Computed values

O vacancy near the Ge(001)/GeO₂ boundary (model no. 2), 1.5 Å into the Ge from interface 1, total charge 0, reaction: Ge-Ge + H2O → Ge-OH + H-Ge by r2SCAN+rVV10 + transition-state theory with a kT/h prefactor (remark: one path at one site in one model; the products have a lower arrangement; not checked against measurements) → log10 of the zero-point-corrected reverse rate per second (at 125 °C) 6.0, log10 of the zero-point-corrected reverse rate per second (at 400 °C) 9.1
Si dangling bond with one back bond each to Ge, O and Si near the SiO₂/Si₀.₅Ge₀.₅(001) interface (Si₀.₅Ge₀.₅ strained to Si), 0.7 Å into the Si0.5Ge0.5 from interface 2, total charge 0, reaction: Si• + H2O → Si-OH + H by r2SCAN + transition-state theory with a kT/h prefactor (remark: one path at one site in one model; the released atom ends up bonded, not free; the bonds that change differ from those named; only one step of a longer route, starting from an intermediate; not checked against measurements) → log10 of the zero-point-corrected reverse rate per second (at 125 °C) 3.5, log10 of the zero-point-corrected reverse rate per second (at 400 °C) 7.5
dangling orbital on arsenic back-bonded to two Ga atoms close to where Al₂O₃ meets the As-terminated (001) face of GaAs, 0.7 Å into the GaAs from interface 1, the upper As-terminated (001) face of GaAs against Al2O3, total charge +1, reaction: As-H → bare As + H in a nearby bond by HSE06 + transition-state theory with a kT/h prefactor (remark: one path at one site in one model; a route with other bond changes is lower; the bonds that change differ from those named; not checked against measurements) → log10 of the zero-point-corrected reverse rate per second (at 125 °C) 5.5, log10 of the zero-point-corrected reverse rate per second (at 400 °C) 8.7
a Si dangling bond (backed by two Si and one O) near the interface of SiO2 on Si(001), 1.2 Å into the Si from interface 1, total charge 0, reaction: Si-H + HCl → Si-Cl + H2 by HSE06 + transition-state theory with a kT/h prefactor (remark: one path at one site in one model; not checked against measurements) → log10 of the zero-point-corrected reverse rate per second (at 125 °C) -16.4, log10 of the zero-point-corrected reverse rate per second (at 400 °C) -4.2
regular Si-Ge bond near the interface of SiO2 on Ge(001), 0.2 Å into the amorphous SiO2 from interface 2, total charge 0, reaction: Si-Ge + HF → Si-F + H-Ge by HISS + transition-state theory with a kT/h prefactor (remark: one path at one site in one model; an end point may not be fully relaxed; more than one step, with one saddle converged; not checked against measurements) → log10 of the zero-point-corrected reverse rate per second (at 125 °C) -11.6, log10 of the zero-point-corrected reverse rate per second (at 400 °C) -1.4
a Ge dangling bond (backed by two Ge and one O) near the interface of Al2O3 on Ge(001), 0.3 Å into the Ge from interface 2, the lower (001) face of Ge against Al2O3, total charge 0, reaction: Ge-H + HF → Ge-F + H2 by r2SCAN + transition-state theory with a kT/h prefactor (remark: one path at one site in one model; the products have a lower arrangement; not checked against measurements) → log10 of the zero-point-corrected reverse rate per second (at 125 °C) 5.6, log10 of the zero-point-corrected reverse rate per second (at 400 °C) 8.8
ordinary bond between two Si atoms near the boundary between SiO₂ and Si₀.₇₅Ge₀.₂₅(001) epitaxially strained to Si, 1.6 Å into the Si0.75Ge0.25 from interface 1, total charge 0, reaction: Si-Si + H2S → Si-SH + H-Si by r2SCAN+rVV10 + transition-state theory with a kT/h prefactor (remark: one path at one site in one model; an end point may not be fully relaxed; more than one step, with one saddle converged; the products have a lower arrangement; not checked against measurements) → log10 of the zero-point-corrected reverse rate per second (at 125 °C) 0.7, log10 of the zero-point-corrected reverse rate per second (at 400 °C) 5.9
vacant O site near the interface of orthorhombic-phase HfO₂(100) on amorphous SiO₂, 5.0 Å into the amorphous SiO2 from interface 1, total charge 0, reaction: Si-Si + H2O → Si-OH + H-Si by HSE06 + transition-state theory with a kT/h prefactor (remark: one path at one site in one model; may include a change elsewhere in the stack; the products have a lower arrangement; not checked against measurements) → log10 of the zero-point-corrected reverse rate per second (at 125 °C) -17.6, log10 of the zero-point-corrected reverse rate per second (at 400 °C) -4.9
unbroken Al-O bond near the interface between amorphous Al₂O₃ and SnO(001), 0.4 Å into the amorphous Al2O3 from interface 1, total charge 0, reaction: Al-O + HF → Al-F + H-O by HSE06+D3(BJ) + transition-state theory with a kT/h prefactor (remark: one path at one site in one model; the bonds that change differ from those named; an end point may not be fully relaxed; may include a change elsewhere in the stack; more than one step, with one saddle converged; HSE06 and r2SCAN have different tops; not checked against measurements) → log10 of the zero-point-corrected reverse rate per second (at 125 °C) 0.1, log10 of the zero-point-corrected reverse rate per second (at 400 °C) 5.6
threefold-coordinated Ga atom with one dangling bond and three As neighbours, near the interface between Al₂O₃ and In₀.₅Ga₀.₅As(110), 1.2 Å into the In0.5Ga0.5As from interface 1, the upper (110) face of In0.5Ga0.5As against Al2O3, total charge 0, reaction: Ga• + H2O → Ga-OH + H by r2SCAN+rVV10 + transition-state theory with a kT/h prefactor (remark: one path at one site in one model; the released atom ends up bonded, not free; a carrier stays in the bands, so the reacting atoms have another charge; not checked against measurements) → log10 of the zero-point-corrected reverse rate per second (at 125 °C) 0.4, log10 of the zero-point-corrected reverse rate per second (at 400 °C) 5.8
intact Si-O bond near the interface of amorphous SiO₂ on (2̄01) β-Ga₂O₃, 1.7 Å into the amorphous SiO2 from interface 1, total charge 0, reaction: Si-O + H2 → Si-H + H-O by r2SCAN+rVV10 + transition-state theory with a kT/h prefactor (remark: one path at one site in one model; the bonds that change differ from those named; an end point may not be fully relaxed; more than one step, with one saddle converged; not checked against measurements) → log10 of the zero-point-corrected reverse rate per second (at 125 °C) -6.4, log10 of the zero-point-corrected reverse rate per second (at 400 °C) 1.7
Ge dangling bond backed by two Si and one Ge near the interface of SiO₂ on relaxed Si₀.₂₅Ge₀.₇₅(001), 0.9 Å into the Si0.25Ge0.75 from interface 1, total charge 0, reaction: Ge-H → H in one of that atom's back bonds by HISS + transition-state theory with a kT/h prefactor (remark: one path at one site in one model; the products have a lower arrangement; the same calculation in HSE06 missed its lab check) → log10 of the zero-point-corrected reverse rate per second (at 125 °C) 9.8, log10 of the zero-point-corrected reverse rate per second (at 400 °C) 11.3